We ran rev-vdW-DF2 on Li2TaNbO6 (space group R3) (at 7.5 GPa) and found that its reciprocal of the direction-averaged inverse hole effective mass is 1.676 m_0. We ran PET-OMat-S (machine-learned potential) on CoFe3B4 (space group C222) and found that its average volume per atom is 7.9 Å3/atom. We ran DFT-PBEsol on TaAl (space group R-3m) and found that its density of electronic states g(E) within roughly 0.2 eV on either side of the Fermi level is 0.636 states/eV per atom. When ordered Ge0.5Si0.5O2 (space group P2) is calculated with GLLB-SC, the calculated E_g is 7.47 eV. When FeCo (space group Fd-3m) is calculated with DFT-PBE (remark: doubtful: it includes the strain energy of another functional's geometry), the total energy with respect to the R-3m-ordered phase is 12.80 meV per atom. We ran PET-OMAD-S (machine-learned potential) on a sheet of GeSe (remark: without LO-TO splitting) and found that its ω_max(Γ) is 229 cm⁻¹. We ran DFT (LDA) on NbZrO4 (space group P-4m2) and found that its E_form is -3.29 eV/atom. We ran DFT-PBE on Co2Rh (space group P-6m2) (+1% uniaxial strain along [0001]) and found that its density of electronic states g(E) within roughly 0.4 eV on either side of the Fermi level is 1.124 states/eV per atom, its spin polarization near the Fermi level is -32.07 %, its maximum local spin moment is 1.940 Bohr magnetons and its stress along the uniaxial loading direction (positive for tension) is 3.357 GPa.